Computed values

Within PBEsol ΔSCF on r2SCAN+rVV10 geometries, a C atom (bonded to 2 H, C and Si) of intact adsorbed (3-aminopropyl)triethoxysilane on dried amorphous SiO2, with strained, exposed Si and 1.4 free OH per nm² (coverage 0.69 per nm²) (remark: not checked against measurements; one small patch, and a learned potential made the glass; the surface is metastable, as it has a lower form) is found to have a core-level C 1s binding-energy shift (relative to C bonded to 2 H, C and Si in gaseous APTES) of 0.66 eV.
Within r2SCAN ΔSCF on r2SCAN+rVV10 geometries, a C atom (in C4FeO4; bonded to O and Fe; C-O 1.15 Å, C-Fe 1.75 Å; one of 2 alike) of the adsorbed product of the step Fe(CO)5 → Fe(CO)4* + CO on hydroxylated α-Al2O3(0001), with 15.3 bridging OH per nm² (coverage 0.73 per nm²) (remark: not checked against measurements; the product may have lower forms; less sure, as electrons probably drifted into a level that the hole pulls down) is found to have a core-level C 1s binding-energy shift (relative to C bonded to O and Fe in gaseous Fe(CO)5, a mean over 5 such atoms) of -2.67 eV and a final-state (screening) part of the C 1s shift (relative to C bonded to O and Fe in gaseous Fe(CO)5, a mean over 5 such atoms) of -1.00 eV.
Within HSE06 ΔSCF on r2SCAN+rVV10 geometries, a C atom (in C4H12NSi; bonded to 2 H, N and C; one of 2 alike) of the adsorbed product of the step O-H* + SiH2(NEt2)2 → O-SiH2(NEt2)* + HNEt2 on hydroxylated (-111) surface of monoclinic HfO2 with 2.3 terminal and 2.3 bridging OH groups per nm² (adsorbed at an areal density of 0.76/nm²) (remark: not checked against measurements; the product may have lower forms) is found to have a core-level C 1s binding-energy shift (relative to C bonded to 2 H, N and C in gaseous SiH2(NEt2)2) of -0.72 eV.